Simulation summary

Calculations on YLuAg2Te4 [P-3m1] (superlattice with 1/1 periodicity) with PBEsol yield a polycrystalline shear modulus in the Voigt-Reuss-Hill approximation of 22.68 GPa, a Hill-averaged Young's modulus of 60.28 GPa, an elastic constant C11 of 87.56 GPa, an elastic constant C12 of 41.65 GPa, an elastic constant C13 of 43.68 GPa and an elastic constant C33 of 96.51 GPa.
Calculations on ordered Ba0.5Sr0.5Ag2Al [C2/m] (superlattice with 2/2 periodicity) with PET-OMat-S (machine-learned potential) yield a polycrystalline shear modulus in the Voigt-Reuss-Hill approximation of 12.22 GPa, a Hill-averaged Young's modulus of 32.96 GPa, a polycrystalline Poisson's ratio ν (Hill average) of 0.349, an aggregate compressional wave velocity VP of 3.017 km/s, a speed of sound (shear waves, polycrystal) of 1.454 km/s and a Debye temperature from elastic constants of 165.3 K.
With EAM (force field), we obtain for Mg2PtCu3 [R-3m] (remark: doubtful: it relaxed to a cell whose proportions differ from the given one's by over 8%) a polycrystalline shear modulus in the Voigt-Reuss-Hill approximation of 35.76 GPa, a Hill-averaged Young's modulus of 96.10 GPa, an elastic constant C11 of 137.3 GPa, an elastic constant C12 of 73.14 GPa, an elastic constant C13 of 80.46 GPa and an elastic constant C33 of 194.9 GPa.
With SevenNet-0 (machine-learned potential), we obtain for A-type Y2O3 a polycrystalline shear modulus in the Voigt-Reuss-Hill approximation of 37.34 GPa, a Hill-averaged Young's modulus of 102.9 GPa, an elastic constant C11 of 230.8 GPa, an elastic constant C12 of 137.0 GPa, an elastic constant C13 of 97.38 GPa and an elastic constant C33 of 174.3 GPa. Measurements on Y2O3 (Ia-3) find a Young's modulus of 173 GPa (polycrystal, 293 K). Measurements on Y2O3 (cubic, Ia-3) find a shear modulus of 65.5 GPa (polycrystal, 298 K, resonance).
Calculations on Ni2Au [P-3m1] with SevenNet-l3i5 (machine-learned potential) yield a polycrystalline shear modulus in the Voigt-Reuss-Hill approximation of 45.79 GPa, a Hill-averaged Young's modulus of 124.7 GPa, an elastic constant C11 of 246.7 GPa, an elastic constant C12 of 150.9 GPa, an elastic constant C13 of 90.41 GPa and an elastic constant C33 of 211.0 GPa.
Calculations on ordered NiPdGe0.5Si0.5 [P4/mmm] (superlattice with 2/2 periodicity) with MACE-MPA-0 (machine-learned potential) yield a polycrystalline shear modulus in the Voigt-Reuss-Hill approximation of 41.29 GPa, a Hill-averaged Young's modulus of 112.9 GPa, an elastic constant C11 of 202.0 GPa, an elastic constant C12 of 108.5 GPa, an elastic constant C13 of 114.5 GPa and an elastic constant C33 of 191.1 GPa.
With PBEsol, we obtain for La2MgPb [Fm-3m] a polycrystalline shear modulus in the Voigt-Reuss-Hill approximation of 18.18 GPa, a Hill-averaged Young's modulus of 48.39 GPa, an elastic constant C11 of 55.39 GPa, an elastic constant C12 of 43.74 GPa, an elastic constant C44 of 37.09 GPa and a maximum phonon frequency at Γ (simulation cell) of 189.6 1/cm.
With PET-OMat-S+D3(BJ) (machine-learned potential), we obtain for ordered RbAlAs0.5P0.5 [P2/c] (superlattice with 2/2 periodicity) a polycrystalline shear modulus in the Voigt-Reuss-Hill approximation of 20.27 GPa, a Hill-averaged Young's modulus of 50.04 GPa, a polycrystalline Poisson's ratio ν (Hill average) of 0.234, an aggregate compressional wave velocity VP of 4.080 km/s, a speed of sound (shear waves, polycrystal) of 2.403 km/s and a Debye temperature from elastic constants of 267.3 K.